First-principles data

the product complex of the gas-phase ligand exchange InH2(CH3) + BH3 → InH3 + BH2CH3, singlet
functional: ωB97X-D3(BJ)
B-C distance (bond that the reaction forms): 1.60 Å
B-C Mayer bond order (bond that the reaction forms): 1.16